DFT results

r2SCAN on r2SCAN+rVV10 geometries predicts that a C atom (in C8H21HfO4; bonded to 2 H, O and C; C-O 1.45 Å, C-C 1.51 Å) of reacted Hf(OEt)4 (turned into C8H21HfO4 (with H from the slab, on O)) on α-cristobalite SiO2(101) with 4.9 single silanols per nm² (coverage 0.61 per nm²) (remark: other products may be lower) has a ground-state Bader charge of C of 0.45 e, a Bader charge of C with the core hole (hole charge included) of -0.57 e and a gain in QTAIM electron population of the adsorbate due to the core hole (exaggerates the charge transfer) of 0.07. r2SCAN on r2SCAN+rVV10 geometries gives a C atom (bonded to 3 H and Al, and to Mo of the surface; one of 3 alike) of intact adsorbed AlMe3 on bare Mo(110) (coverage 0.89 per nm²) (remark: at best metastable, as a reacted form is lower) a ground-state Bader charge of C of -0.77 e, a Bader charge of C with the core hole (hole charge included) of -1.41 e, a gain in QTAIM electron population of the adsorbate due to the core hole (exaggerates the charge transfer) of 0.65 and an initial-state C 1s CLS range over like atoms (max − min) of 0.05 eV. r2SCAN on r2SCAN+rVV10 geometries gives a C atom (in C4HF6; bonded to H and 2 C, and to Ru of the surface) of reacted hexafluorobutadiene (turned into C4HF6 (with H from the slab, on Ru)) on Ru(0001), with a full layer of H in fcc hollows (coverage 0.99 per nm²) (remark: other products may be lower) a ground-state Bader charge of C of -0.03 e, a Bader charge of C with the core hole (hole charge included) of -1.00 e and a gain in QTAIM electron population of the adsorbate due to the core hole (exaggerates the charge transfer) of 0.64.